DFT results

Calculations on RbB2F7 (P-421m) with DFT-r2SCAN yield an ε_inf of 1.82.

Calculations on TcNb (Pm-3m) with DFT-r2SCAN yield a bulk resistivity at room temperature of 4 μΩ-cm.

Calculations on Cu3Se2S (Amm2) with DFT-PBEsol yield a resistivity of a square wire of width 8 nm at 300 K of 32.1 μΩ-cm.

With DFT-PBEsol, we obtain for Au3V8Li2H7 (Cmme) a total magnetic moment per atom of 0.0 μB/atom.

With DFT-PBE, we obtain for lanthanum sulfide bromide (LaSBr) (Pmn2_1) an E_f of -2.1 eV/atom.

With DFT-HSE06, we obtain for RbLiWO4 (I-4) a calculated E_gap of 6.5 eV.

With r2SCAN, averaged at 300 K, we obtain for rutile-type silica a direction-averaged hole mass of 1.30 mₑ.

Calculations on SnCs2H2F4 (C2/m) with r2SCAN+rVV10 yield a total magnetic moment per atom of 0.0 μB/atom.

Calculations on TaNi2TeSe (Pnma) with r2SCAN+rVV10 yield a ħω_p (largest principal component) of 3.46 eV and an in-plane averaged ω_p of 3.42 eV.

With DFT-r2SCAN, we obtain for In3CuPb2S7 (P-1) (spin-paired calculation) a volume of 22 A^3/atom.

Calculations on ReAlSi (P4/nmm) with DFT (LDA) yield an inverse absorption coefficient α⁻¹ at 30.4 nm from time-dependent density functional theory of 72.8 nm, an inverse absorption coefficient α⁻¹ at 58.4 nm from time-dependent density functional theory of 12.6 nm, a TDDFT reflectance at 30.4 nm of 0.28 % and a TDDFT reflectance at 58.4 nm of 32.4 %.

With DFT-r2SCAN, we obtain for NiMg2Lu (Cmcm) an E_f of -0.2 eV/atom.